Calculations on gaseous Te(SiMe3)F (name: fluoro(trimethylsilyl)tellurium) with binary-encounter-Bethe (BEB) theory on G0W0 levels//ωB97X-D3(BJ) (remark: this method missed its lab check) yield a maximum total electron ionization cross section σ_max of 19.1 Å².
Calculations on the recoil ejection of GeO from the surface of initially clean Ge(100)-p(2×2) (asymmetric dimers) with 1.6 O/nm² added (kick along the outward normal to the group GeO as a whole with ligands that it shared with its neighbours, which has 3 Ge-Ge, 1 Ge-O and 1 O-Ge bonds to the surface and whose Ge lies 0.82 Å below the highest atom, 1.28 nm² cell at 0 K) with r²SCAN molecular dynamics (remark: not checked against measurements) yield an estimated kinetic energy of outward center-of-mass motion of escaped GeO for a recoil of 6.565 eV of 0.04 eV, an estimated kinetic energy of outward center-of-mass motion of escaped GeO for a recoil of 7.292 eV of 0.60 eV and an estimated kinetic energy of outward center-of-mass motion of escaped GeO for a recoil of 7.819 eV of 0.96 eV.
With DLPNO-CCSD(T)/CBS//B3LYP-D4 plus ωB97M-V/SMD solvation, we obtain for the reaction of Si(SiH3)F2-H with H3O⁺ in water that cleaves the Si-H bond by acid hydrolysis (cluster model of silicon) (3 further explicit waters, etchant at 1 mol/L, associative path) (remark: this method missed its lab check; probably too high, as the hydronium must stay beside the bond) a ΔG‡ at 25 °C (maximum rise in G from the reactants or any prior minimum) of 113.7 kJ mol⁻¹ and a log10(k_Eyring/s⁻¹) per bond at 25 °C with 1 mol/L etchant of -7.1.
With r²SCAN with HSE06 band edges, we obtain for Ca_Al in Ga7AlAs8 (gallium aluminum arsenide) in F-43m (an ordered alloy) (remark: spin-orbit coupling matters here, and is left out; this method missed its lab check) an acceptor ionization energy (0/-1) of 0.18 eV and a trap depth Ec − Et (0/-1) of 1.31 eV.
With HISS, we obtain for an O vacancy near the a-Al2O3/ZnO(11-20) interface (0.6 Å into the ZnO from interface 2, at a site bonded to 1 Al + 3 Zn) (remark: one site in one model; shallow levels aren't counted) a stable charge state q at EF = EV (ZnO) of 2 e and a most stable defect charge when the Fermi energy is at the bottom of the ZnO conduction band of 0.00 e.
With rev-vdW-DF2, we obtain for subsurface interstitial F under the Si/Ti-terminated C54-TiSi2(131) surface (axes a < b < c, the most weakly bound atom of an adsorbed layer of 5.4 F atoms/nm² (4 per cell), with the others left on the surface, most stable site up to 2.15 Å deep) a vibrational wavenumber of F in the frozen host (lowest of its three modes) of 185 cm⁻¹, a vibrational wavenumber of F in the frozen host (intermediate mode of three) of 290 cm⁻¹ and a F vib. freq. (fixed host, max. of 3 modes) of 374 cm⁻¹.
With LAK on r²SCAN geometries, we obtain for an In atom (bonded to 6 O; 3.66 Å from the defect) at an O vacancy holding two H (charge 0; as two H on metals; the missing O was bonded to 2 In and 1 Ga; nearest metals Ga at 1.9 Å, Ga at 2.7 Å, In at 2.9 Å, Ga at 3.2 Å and In at 3.3 Å) in amorphous In-Ga oxide (In:Ga = 1:2) (remark: such values missed their lab check, which had only other elements; a learned potential made the glass) a ¹¹⁵In quadrupolar coupling constant C_Q of 186 MHz.
With PBEsol, we obtain for the band of the Si-O stretch of OH bonded to Si (mixed with the motion of the slab's own bonds; bend of OH bonded to Si; the lower in wavenumber of 2 such; one mode per cell) at the reacting site before the step Zn-O-H* + Hf(NMe2)4 → Zn-O-Hf(NMe2)3* + HNMe2 (earlier: ZnMe2 binds at O-H and loses Me as CH4, then H2O replaces the grafted group's Me with OH, releasing CH4) on α-cristobalite SiO2(101) surface with 4.9 single silanol groups per nm² (1.6 nm² cell) (remark: such values missed their lab check in r2SCAN+rVV10) a wave number (harmonic) of 894 cm⁻¹.